Computed values

HSE06 on r²SCAN geometries run on amorphous 3:1:2 indium-gallium-zinc oxide, O atom (of a hydroxyl; neighbours Zn at 1.94 Å (which has 4 O), In at 2.13 Å (6 O), In at 2.31 Å (5 O); H at 1.046 Å; 1.05 Å from the defect) at interstitial H (charge +1; as a hydroxyl; nearest metals Zn at 2.3 Å, Zn at 2.4 Å, In at 2.6 Å, In at 2.6 Å and In at 2.8 Å) (remark: such values missed their lab check; a learned potential made the glass) finished: ¹⁷O C_Q = -2.39 MHz, quadrupolar asymmetry parameter ηQ = 0.62
LAK on r²SCAN geometries run on a-InGaZnO4 model prepared by cooling at 270 K/ps, O atom (bonded to 1 In, 1 Ga and 2 Zn; to 1 In, 1 Ga and 1 Zn without the defect; 3.95 Å from the defect) at an O vacancy holding one H (charge +1; as H on metal; the missing O was bonded to 1 In, 1 Ga and 2 Zn; nearest metals Ga at 1.9 Å, Zn at 2.0 Å, In at 2.1 Å, Zn at 2.6 Å and Ga at 3.5 Å) (remark: such values missed their lab check; a learned potential made the glass) finished: ¹⁷O C_Q = 1.39 MHz
DFT (r2SCAN) run on amorphous 1:3:2 indium-gallium-zinc oxide, O atom (bonded to 1 In, 1 Ga and 2 Zn; 2.96 Å from the defect) at an O vacancy holding two H (charge +2; as one H on metal and a hydroxyl; the missing O was bonded to 2 Ga and 1 Zn; nearest metals Ga at 1.7 Å, Zn at 1.9 Å, Ga at 2.5 Å, Ga at 3.1 Å and In at 3.5 Å) (remark: such values missed their lab check; a learned potential made the glass) finished: ¹⁷O C_Q = -4.40 MHz, quadrupolar asymmetry parameter ηQ = 0.84
DFT (r2SCAN) run on amorphous In-Ga-Zn oxide (In:Ga:Zn = 5:1:6), O atom (bonded to 1 In and 3 Zn; 2.53 Å from the defect) at an O vacancy (charge +2; the missing O was bonded to 1 In and 3 Zn; nearest metals Zn at 2.0 Å, In at 2.3 Å, Zn at 2.4 Å, Zn at 2.5 Å and In at 3.6 Å) (remark: such values missed their lab check; a learned potential made the glass) finished: ¹⁷O C_Q = 4.00 MHz, quadrupolar asymmetry parameter ηQ = 0.25
DFT (r2SCAN) run on amorphous Ga-Zn oxide (Ga:Zn = 1:2), O atom (bonded to 1 Ga and 2 Zn; 3.37 Å from the defect) at interstitial H (charge -1; as a hydroxyl; nearest metals Ga at 2.4 Å, Zn at 2.5 Å, Zn at 2.5 Å, Zn at 2.6 Å and Zn at 3.0 Å) (remark: such values missed their lab check; a learned potential made the glass; it may ionize in a larger cell; metals trap two of the electrons, and in HSE06 such forms are almost never as stable as charge +1) finished: ¹⁷O C_Q = 4.72 MHz, quadrupolar asymmetry parameter ηQ = 0.16
HSE06 on r²SCAN geometries run on amorphous In-Ga oxide (In:Ga = 1:1), O atom (bonded to 2 In and 1 Ga; to 3 In and 1 Ga without the defect; 1.78 Å from the defect) at interstitial H (charge +1; as a hydroxyl; nearest metals In at 2.7 Å, In at 2.7 Å, In at 2.7 Å, Ga at 3.0 Å and In at 3.3 Å) (remark: such values missed their lab check; a learned potential made the glass) finished: ¹⁷O C_Q = 3.84 MHz
LAK on r²SCAN geometries run on amorphous 1:4:1 indium-gallium-zinc oxide, O atom (bonded to 3 Ga; 3.24 Å from the defect) at interstitial H (charge -1; as H on metal; nearest metals Ga at 1.6 Å, Zn at 2.5 Å, Ga at 2.7 Å, In at 2.9 Å and In at 3.3 Å) (remark: such values missed their lab check; a learned potential made the glass; usually not the lowest form at this charge) finished: ¹⁷O C_Q = 6.19 MHz
HSE06 on r²SCAN geometries run on amorphous 1:3:6 indium-gallium-zinc oxide, O atom (bonded to 2 In and 1 Zn; 3.18 Å from the defect) at an O vacancy holding two H (charge +2; as one H on metal and a hydroxyl; the missing O was bonded to 1 Ga and 3 Zn; nearest metals Ga at 1.8 Å, Zn at 2.1 Å, Zn at 2.3 Å, Zn at 2.8 Å and Zn at 3.3 Å) (remark: such values missed their lab check; a learned potential made the glass; the structure isn't a minimum in HSE06) finished: ¹⁷O C_Q = 6.28 MHz
HSE06 on r²SCAN geometries run on amorphous indium zinc oxide with an atomic In:Zn ratio of 2:1, O atom (bonded to 1 In and 3 Zn; 2.05 Å from the defect) at interstitial H (charge +1; as a hydroxyl; nearest metals Zn at 2.4 Å, Zn at 2.5 Å, In at 2.6 Å, In at 2.7 Å and In at 2.9 Å) (remark: such values missed their lab check; a learned potential made the glass) finished: ¹⁷O C_Q = -2.73 MHz
LAK on r²SCAN geometries run on amorphous In-Ga-Zn oxide (In:Ga:Zn = 2:1:1), O atom (bonded to 1 In and 2 Ga; 2.93 Å from the defect) at an O vacancy (charge +2; the missing O was bonded to 2 In and 2 Zn; nearest metals Zn at 2.2 Å, Zn at 2.4 Å, In at 2.5 Å, In at 2.7 Å and Ga at 2.9 Å) (remark: such values missed their lab check; a learned potential made the glass; includes a lasting rearrangement of the glass; the sign means little, as η is near 1) finished: ¹⁷O C_Q = 4.53 MHz
r²SCAN with semicore states run on amorphous indium zinc oxide with an atomic In:Zn ratio of 1:3, O atom (bonded to 1 In and 3 Zn at 1.95 to 2.11 Å), defect-free, melt-quenched sample 4 (remark: such values missed their lab check; a learned potential made the glass) finished: ¹⁷O C_Q = -1.72 MHz
HSE06 on r²SCAN geometries run on amorphous In-Ga-Zn oxide (In:Ga:Zn = 2:3:1), O atom (bonded to 2 In, 1 Ga and 1 Zn; 3.10 Å from the defect) at interstitial H (charge -1; as a hydroxyl; nearest metals Zn at 2.5 Å, Ga at 2.5 Å, Ga at 2.6 Å, Ga at 2.8 Å and Ga at 3.2 Å) (remark: such values missed their lab check; a learned potential made the glass; metals trap two of the electrons, and in HSE06 such forms are almost never as stable as charge +1) finished: ¹⁷O C_Q = -3.47 MHz
HSE06 on r²SCAN geometries run on amorphous In-Ga-Zn oxide (In:Ga:Zn = 1:1:4), O atom (bonded to 4 Zn at 1.94 to 2.00 Å), defect-free, quenched sample 1 (remark: such values missed their lab check; a learned potential made the glass) finished: ¹⁷O C_Q = -1.73 MHz
LAK on r²SCAN geometries run on amorphous 2:1:2 indium-gallium-zinc oxide, O atom (neighbours Ga at 1.84 Å (which has 5 O), Zn at 1.91 Å (4 O), In at 2.13 Å (5 O); 2.62 Å from the defect) at interstitial H (charge -1; as H on metal; nearest metals Zn at 1.8 Å, In at 1.9 Å, Zn at 2.4 Å, In at 3.3 Å and Zn at 3.4 Å) (remark: such values missed their lab check; a learned potential made the glass; usually not the lowest form at this charge) finished: ¹⁷O C_Q = 3.86 MHz, quadrupolar asymmetry parameter ηQ = 0.76
HSE06 on r²SCAN geometries run on amorphous In2O3 (a-In2O3), O atom (bonded to 3 In; 3.63 Å from the defect) at an O vacancy holding one H (charge +1; as H on metal; the missing O was bonded to 3 In; nearest metals In at 1.9 Å, In at 2.3 Å, In at 2.4 Å, In at 3.4 Å and In at 4.0 Å) (remark: such values missed their lab check; a learned potential made the glass) finished: ¹⁷O C_Q = 4.20 MHz
LAK on r²SCAN geometries run on amorphous In-Ga oxide (In:Ga = 1:5), O atom (bonded to 3 Ga at 1.85 to 1.98 Å) (the higher in coupling of 2 such), defect-free, quenched sample 1 (remark: such values missed their lab check; a learned potential made the glass) finished: ¹⁷O C_Q = 5.57 MHz